First-principles data

Zn2SnSiN4 (I-4), neutral Sn vacancy, 40-atom cell | PBEsol+SOC | total spin moment m_s of the cell 4 μ_B | maximum atom-resolved spin moment 0.496 μ_B | maximum absolute site-resolved orbital moment m_orb 0.002 μ_B
4H-tin disulfide, cadmium atom occupying a tin lattice site, substituted fraction x = 1/18 | r2SCAN+rVV10 | total spin moment m_s of the cell 2 μ_B | maximum atom-resolved spin moment 0.236 μ_B
CdI2-type silicon disulfide (No. 164), niobium atom occupying a silicon lattice site, 11.1% Nb-doped | HSE06+D3(BJ) | total spin moment m_s of the cell 1 μ_B | maximum atom-resolved spin moment 0.624 μ_B
FePd2Au (P4/mmm), neutral Fe vacancy, 32-atom cell | hybrid DFT (HSE06) | total spin moment m_s of the cell 29.39 μ_B | maximum atom-resolved spin moment 3.756 μ_B